DFT results

compound, symmetry, functional, net magnetization [μB per atom]
IrCu4Zn, "P-6, hexagonal", r2SCAN, 0.00
KY2Ga6, "P6/mmm, hexagonal", PBE, 0.00
Ba3InN, "Pm-3m, cubic", PBE, 0.00
SrGaC3, "P6/mmm, hexagonal", r2SCAN, 0.00